{"compound": "GaAl₂As₃", "space_group": "P3m1, No. 156", "system": "(0001) in-plane biaxial strain of +3.6%, no out-of-plane cell relaxation", "method": "r2SCAN+D3(BJ)", "electron effective mass [m_e]": 0.08}
{"compound": "corundum-type Mg4Ta2O9", "space_group": "P-3c1", "system": "-0.75% biaxial strain in the (0001) plane", "method": "DFT-PBEsol", "electron effective mass [m_e]": 1.23}